DFT results

At the HSE06 on r²SCAN geometries level, an O atom (bonded to 2 Ga and 1 Zn; 3.00 Å from the defect) at an O vacancy (charge 0; the missing O was bonded to 2 Ga and 2 Zn; nearest metals Zn at 1.6 Å, Zn at 1.6 Å, Ga at 1.9 Å, Ga at 2.5 Å and Ga at 3.5 Å) in amorphous Ga-Zn oxide (Ga:Zn = 2:1) (remark: such values missed their lab check; a learned potential made the glass) shows a ¹⁷O quadrupolar coupling constant C_Q of 5.23 MHz. According to HSE06 on r²SCAN geometries, an O atom (bonded to 1 In, 1 Ga and 1 Zn; 3.42 Å from the defect) at an O vacancy with one H 2.6 Å away (charge -1; as H on metal; the missing O was bonded to 2 In and 2 Zn; the metals nearest to the vacant site are In at 1.6 Å, In at 2.0 Å, Zn at 2.2 Å, Zn at 2.3 Å and Ga at 3.4 Å) in low-density non-crystalline InGaZnO$_{4}$ (mass density 5.24 g/cm³) (remark: such values missed their lab check; a learned potential made the glass; metals trap two of the electrons, and in HSE06 such forms are almost never as stable as charge +1) has a ¹⁷O quadrupolar coupling constant C_Q of -3.69 MHz. According to r²SCAN, an O atom (bonded to 3 In and 1 Zn; 2.74 Å from the defect) at interstitial H (charge -1; as a hydroxyl; nearest metals Zn at 2.6 Å, In at 2.6 Å, In at 2.7 Å, In at 2.8 Å and In at 2.8 Å) in amorphous In-Zn mixed oxide with a molar In-to-Zn ratio of 5:1 (remark: such values missed their lab check; a learned potential made the glass; it may ionize in a larger cell; metals trap two of the electrons, and in HSE06 such forms are almost never as stable as charge +1; includes a lasting rearrangement of the glass) has a ¹⁷O quadrupolar coupling constant C_Q of 2.57 MHz and an electric field gradient asymmetry parameter of 0.73. According to LAK on r²SCAN geometries, an O atom (bonded to 2 In and 1 Ga; to 2 In and 2 Ga without the defect; 2.18 Å from the defect) at an O vacancy (charge +2; the missing O was bonded to 1 In and 2 Ga; nearest metals In at 1.9 Å, Ga at 2.2 Å, Ga at 2.7 Å, Ga at 3.4 Å and Ga at 3.5 Å) in amorphous oxide with a metal composition of In:Ga:Zn = 3:2:1 (remark: such values missed their lab check; a learned potential made the glass; includes a lasting rearrangement of the glass) has a ¹⁷O quadrupolar coupling constant C_Q of 4.33 MHz.